Calculated properties

r2SCAN+rVV10 gives Ag2 Hg2 Sn1 Zr15 (space group P42/m) an incompressibility of 111 GPa.
DFT-r2SCAN gives Hf9 N16 Si8 (space group P-31m) a magnetic moment per atom of 0.0 Bohr magnetons per atom.
r2SCAN+rVV10 predicts that Pd1 Te5 (space group P2/m) has an E_f of -0.1 eV per atom.
DFT-r2SCAN predicts that Cu1 Ge1 P1 Se1 (space group R3m) has a crystal density of 5.02 g/cm3, a cohesive energy per atom of 3.62 eV per atom and a D(EF) of 0.119 per eV per atom.